Computed values

Calculations on Ge2SiN4 (No. 9) (-1.5% biaxial strain in the (001) plane) with PBEsol yield a CBM effective mass of 0.31 m0.
With LDA, we obtain for HfPtS4 (P2/m) (-3.6% biaxial strain in the (100) plane) (remark: doubtful) a CBM effective mass of 0.63 m0.
With PBE, we obtain for ordered CdS0.125Se0.875 (No. 6) (+4.5% shear strain between [100] and [010]) a CBM effective mass of 0.07 m0.
Calculations on BaGa2ZrO6 (R32) with PBEsol yield a CBM effective mass of 0.62 m0.
With r2SCAN, we obtain for ordered Hf0.25Zr0.5Ti0.25O2 (No. 21) a CBM effective mass of 0.94 m0.
Calculations on aluminum orthophosphate (AlPO4) (No. 186) (-1.2% biaxial strain in the (0001) plane) with PBE+D4 yield a CBM effective mass of 0.65 m0.
Calculations on ordered Ba0.5Sr0.5O (No. 166) (-1.5% biaxial strain in the (0001) plane) with WC yield a CBM effective mass of 0.52 m0.
With revPBE, we obtain for ordered PbS0.25Se0.75 (No. 47) (remark: doubtful) a CBM effective mass of 0.15 m0.
Calculations on anatase-type ZrO2 (I41/amd) with PBE yield a CBM effective mass of 0.64 m0.
Calculations on cristobalite-type BPO4 (I-4) (+1% uniaxial strain along [100]) with r2SCAN yield a CBM effective mass of 0.56 m0.
Calculations on HgAsNI2 (No. 38) with LDA yield a CBM effective mass of 0.69 m0.
With rev-vdW-DF2, we obtain for ScGe2SbSe5 (No. 156) (remark: doubtful) a CBM effective mass of 0.58 m0.
With GLLB-SC, we obtain for orthorhombic perovskite barium titanium oxide (-1.5% biaxial strain in the (010) plane) a CBM effective mass of 0.86 m0. When unstrained BaTiO3 (phase not stated) is measured, the electron mass is 10 m_e (smallest effective mass, slightly oxygen-deficient).
With PBE, we obtain for ordered BaHf0.5Zr0.5O3 (No. 225) (at 6 GPa) a CBM effective mass of 0.48 m0.
With r2SCAN, we obtain for ordered In0.5Ga0.5P0.75As0.25 (No. 160) a CBM effective mass of 0.08 m0.
Calculations on β-trisilicon tetranitride (No. 176) (+2.25% biaxial strain in the (11-20) plane) with PBEsol yield a CBM effective mass of 0.50 m0. When Si3N4 (amorphous) is measured, the electron mass is 0.5 m_e (film, approximate value).
With r2SCAN, we obtain for aluminium hydride (AlH3) (No. 167) (-2.4% biaxial strain in the (0001) plane, other dimensions held) a CBM effective mass of 0.34 m0.
Calculations on Janus SnSSe (No. 156) (+0.75% biaxial strain in the (0001) plane) with PBE+D3(BJ) yield a CBM effective mass of 0.31 m0.
With LDA, we obtain for ordered PbHf0.5Zr0.5S3 (No. 25) (remark: doubtful) a CBM effective mass of 0.39 m0.
With r2SCAN, we obtain for Sr2CrMoO8 (strontium chromium molybdenum oxide) (No. 119) (remark: doubtful) a CBM effective mass of 2.19 m0.
Calculations on InGaO3 (indium gallium oxide) (No. 8) (+1.5% biaxial strain in the (100) plane) with PBE yield a CBM effective mass of 0.16 m0.
Calculations on RbYTiO4 (rubidium yttrium titanium oxide) (No. 107) with PBEsol (remark: doubtful) yield a CBM effective mass of 1.07 m0.
With PBE, we obtain for ordered Hf0.75Zr0.25S1.5Se0.5 (No. 6) a CBM effective mass of 0.47 m0.
Calculations on Ca2TiSnO6 (Fm-3m) with PBE (remark: doubtful) yield a CBM effective mass of 2.10 m0.
With PBE, we obtain for ordered PbZr0.5Ti0.5O3 (No. 123) (remark: doubtful) a CBM effective mass of 0.77 m0.
With r2SCAN, we obtain for ordered Ge0.25Si0.75O2 (No. 42) (at 6 GPa) a CBM effective mass of 0.64 m0.
With PBE, we obtain for Pb2CaMoO6 (lead calcium molybdenum oxide) (No. 225) a CBM effective mass of 0.74 m0.
Calculations on a nanosheet of molybdenum(IV) sulfide (MoS2) with revTPSS yield a CBM effective mass of 0.47 m0.
With LAK, we obtain for CdTiAs2 (cadmium titanium arsenide) (No. 160) a CBM effective mass of 1.14 m0.
With vdW-DF-cx, we obtain for MgZnO2 (Pm) (+2% biaxial strain in the (010) plane, other dimensions held) a CBM effective mass of 0.25 m0.
Calculations on SrAl2HfO6 (strontium aluminum hafnium oxide) (No. 155) (at 8 GPa) with mBJ yield a CBM effective mass of 0.88 m0.
With PBE, we obtain for ordered GaP0.5As0.25Sb0.25 (No. 82) (-0.8% biaxial strain in the (110) plane) a CBM effective mass of 0.08 m0.